Simulation summary

- Hf$_4$O in Cmce, No. 64: r2SCAN density 13.29 g cm⁻³, ΔE vs. competing phases 8 meV atom⁻¹, E$_{coh}$ 6.83 eV per atom, DOS at E$_F$ 0.43 per eV per atom
- δ-Sb$_2$Te: r2SCAN+rVV10 density 6.46 g cm⁻³, ΔE vs. competing phases 6 meV atom⁻¹, E$_{coh}$ 2.77 eV per atom, DOS at E$_F$ 0.05 per eV per atom